Simulation summary

Crystal	Space group	Theory	Remark	Mixing enthalpy with respect to P-62m SrCaSn and P-62m SrCaSi [meV atom⁻¹]
Sr3Ca3SnSi2	P-62c, no. 190	CAM-B3LYP	doubtful: it includes the strain energy of another functional's geometry	-1.639